Computed values

- monoclinic hafnium oxide, B interstitial, net spin moment: 1 μB for charge +2, 0 μB for charge +1, metastable defect configuration for charge +2: HSE06 (remark: one charge is never the lowest (negative U); such values missed their lab check) E(q = +2, R<sub>eq</sub> of q = +1) − E(q = +2, R<sub>eq</sub> of q = +2) 1.43 eV, Huang–Rhys factor in charge state +2, starting from the geometry of charge state +1 37, energy of the effective phonon mode at charge +2, 1D configuration coordinate for the +2/+1 transition 35 meV, E(q = +1, R<sub>eq</sub> of q = +2) − E(q = +1, R<sub>eq</sub> of q = +1) 1.41 eV, Huang–Rhys factor in charge state +1, starting from the geometry of charge state +2 35, energy of the effective phonon mode at charge +1, 1D configuration coordinate for the +2/+1 transition 36 meV
- amorphous In-Ga oxide (In:Ga = 1:5), Ga atom (bonded to 5 O; 3.91 Å from the defect) at an O vacancy holding one H (charge +1; as H on metal; the missing O was bonded to 3 Ga; nearest metals Ga at 1.8 Å, Ga at 1.8 Å, Ga at 2.2 Å, Ga at 3.5 Å and Ga at 3.9 Å): HSE06 on r2SCAN geometries (remark: such values missed their lab check; a learned potential made the glass) gallium-71 quadrupolar coupling C_Q -10.0 MHz
- pair of neutral Ne and Rh atoms in vacuum, spin-polarized (unrestricted), lowest state found: scalar-relativistic LDA (remark: unlike r2SCAN's) net unpaired electron count at an internuclear distance of 2 Å 1, net unpaired electron count at an internuclear distance of 2.2 Å 1, net unpaired electron count at an internuclear distance of 2.4 Å 1, net unpaired electron count at an internuclear distance of 2.6 Å 1, net unpaired electron count at an internuclear distance of 2.8 Å 1
- wurtzite Al0.67Sc0.33N with Ga on 8.33% of the cation sites, (0001) film at +3% biaxial strain, one quasi-random Al28Sc16Ga4N48 cell, single domain: r²SCAN (remark: not checked against measurements) e<sub>33</sub> 3.48 C/m², e<sub>31</sub> -0.63 C/m², e<sub>15</sub> -0.06 C/m², clamped-film piezoelectric coefficient e<sub>31</sub>,f -3.53 C/m²
- gas-phase reaction SiCl3OCH(CH2N(CH3)2)(CH3) → CH3N(CH3)CH2CHCH2 + SiCl3OH: transition-state theory on ωB97M(2)//PBE0-D3(BJ) with Lindemann falloff (remark: the same calculation in ωB97M-V missed its lab check on main-group rates) log10 of the first-order rate constant in s⁻¹ at 300 °C under 100 Pa of N<sub>2</sub> -7.9
- bare W(110), C atom (bonded to 2 H and 2 C; one of 2 alike) of intact adsorbed 3-hexyne, coverage 0.88 per nm²: RPBE ΔSCF on r2SCAN+rVV10 geometries (remark: not checked against measurements) core-level C 1s binding-energy shift (relative to C bonded to 2 H and 2 C in gaseous hexyne, after adding the adsorbate-free surface's work function) -1.64 eV
- surface decomposition of Al(C<sub>2</sub>H<sub>5</sub>)F* to Al(C<sub>2</sub>H<sub>5</sub>)* + F* on the Al termination of Al<sub>3</sub>Ta(110): r2SCAN+rVV10//rev-vdW-DF2 (remark: this method puts whole depositions too far uphill) reaction energy with each species adsorbed separately 0.75 eV
- wurtzite GaN with B on 6.25% of the cation sites, stress-free, one quasi-random Ga45B3N48 cell: r2SCAN+rVV10 (remark: the same calculation in HSE06 missed its lab check) computed E<sub>g</sub> (counting any defect levels) 2.5 eV
- Cu2O(100) with 5.6 bridging OH per nm² (a model of copper's native oxide), reaction [C2H3O2]* + MoCl5 → Cl* + [C2H3O2]MoCl4* at a full inhibitor layer of acetic acid (bound by AcOH + OH* → C2H3O2* + H2O; 5.6 per nm²), 1.43 nm² cell: rev-vdW-DF2//r2SCAN+rVV10 (remark: not checked against measurements) ΔE, separated reactants → adsorbed products -0.40 eV
- bare Rh(111) surface, C atom (in C5H5Ru; bonded to H, 2 C and Ru; one of 5 alike) of the adsorbed product of the step RuCp2 → Ru(C5H5)* + C5H5*, surface coverage 1.01 nm⁻²: r2SCAN on r2SCAN+rVV10 geometries (remark: the product may have lower forms) initial-state Bader charge of C (no core hole) -0.12 e, C Bader charge (core-hole state, incl. hole charge) -1.24 e, core-hole-induced increase in the adsorbate's Bader electron count (overestimates CT) 0.87
- the gas-phase reaction PCl3 + H2O → PCl2(OH) + HCl: PBE0-D3(BJ) (remark: not checked against measurements; the barrier from the reactants' complex may be much higher) one-step activation enthalpy at 298 K relative to the separated reactants 170.0 kJ mol⁻¹, activation entropy at 298 K and 1 bar for a single step, relative to separated reactants -139 J/(mol K)
- gaseous SiH2(OMe2), name: (dimethyl ether)dihydridosilicon: ωB97M-V//ωB97X-D3(BJ) (remark: not checked against measurements) vertical ionization potential 7.67 eV, ionization energy (adiabatic) 6.93 eV, adiabatic electron affinity (anion is a weakly bound complex of fragments) 0.37 eV, anion vertical detachment energy (anion consists of loosely bound fragments) 1.20 eV
- polar Pca2₁ Hf<sub>0.5</sub>Zr<sub>0.5</sub>O<sub>2</sub> with cation-site V and anion-site N fractions of 12.5% and 6.25% respectively, zero external stress, one Hf<sub>14</sub>Zr<sub>14</sub>V<sub>4</sub>O<sub>60</sub>N<sub>4</sub> SQS supercell, one domain, index 1 for the long axis and 3 for the polar axis, pointing along P relative to fluorite: LDA (remark: not checked against measurements) e<sub>33</sub> -2.13 C/m², e<sub>31</sub> -2.73 C/m², e<sub>32</sub> -2.19 C/m², e<sub>15</sub> -0.44 C/m², e<sub>24</sub> 0.78 C/m²
- Y,P co-doped antipolar orthorhombic Pbca Hf<sub>0.5</sub>Zr<sub>0.5</sub>O<sub>2</sub> with 9.38% Y and 9.38% P on the cation sites, cell and ions relaxed to zero stress, single Hf<sub>13</sub>Zr<sub>13</sub>Y<sub>3</sub>P<sub>3</sub>O<sub>64</sub> SQS cell: PBEsol (remark: not checked against measurements; a more distorted form of the stress-free monoclinic phase is lower) ΔE relative to the monoclinic phase 53.8 meV per formula unit
- HF-promoted aqueous-phase hydrolysis of the Si-O linkage in the SiF<sub>3</sub>-OSi(OH)<sub>3</sub> cluster representing SiO<sub>2</sub>, 3 extra explicit H2O, [etchant] = 1 M, associative pathway: r2SCAN-D4/SMD//B3LYP-D4 (remark: this method missed its lab check; in ωB97M-V/SMD it lies below a neighboring minimum, so is no barrier from that side) ΔG(separated reactants → TS2) at 25 °C with 2 H transfers in TS2 3.6 kJ mol⁻¹, G(TS3, H transfer) − G(isolated reactants) at 25 °C 20.0 kJ mol⁻¹
- c-boron nitride, Cu substituting for B, charge-state-specific ground-state geometry: DD-r2SCAN (remark: not checked against measurements) lowest principal elastic dipole moment at charge 0 (positive sign: defect expands the lattice) 17.8 eV, middle principal value of the elastic dipole tensor P<sub>ij</sub> at q = 0 (positive = expands the crystal) 18.8 eV, maximum eigenvalue of the elastic dipole tensor P<sub>ij</sub> for q = 0 (positive = expansive) 30.0 eV